Calculated properties

compound  system  method  remark  CH3-radical binding energy (bound if >0), q = 0 before and after binding [eV]  binding energy (positive if bound) relative to a free CH3 radical, Fermi level at mid-gap of Si [eV]  CH3-radical binding energy, positive if bound, Fermi level at the conduction-band bottom of Si [eV]
a Si dangling bond (backed by three Si) with added CH3 near the interface of HfO2 on Si(001)  0.6 Å into the Si from interface 1, the upper (001) face of Si against HfO2  HISS  one site in one model; the site was built around H, so may be tight; a lower structure may be missing; its depth differs with its charge; not checked against measurements  2.08  2.08  1.86